DFT results

Within HSE06-D3(BJ)//r2SCAN+rVV10, the reaction Al (adatom) + Ga (top layer) → Al (top layer) + Ga (adatom) (an adatom's exchange into the top layer) on clean GaN(10-10) surface (1.32 nm² cell) (remark: not checked against measurements) is found to have an activation energy E_a of 1.19 eV and an activation energy of the reverse reaction of 2.86 eV.